First-principles data

- MgV3Ru4 [P4/mmm]: r²SCAN atomic volume 13.8 Å³ per atom
- PdInGe [F4̄3m, No. 216]: r²SCAN occupation n_4d per Pd atom 9.3, band center ε_4d − E_F of occupied Pd states -3.72 eV, occupation n_5s per In atom 1.1, band center ε_5s − E_F of occupied In states -5.88 eV, occupation n_5p per In atom 1.8, band center ε_5p − E_F of occupied In states -3.98 eV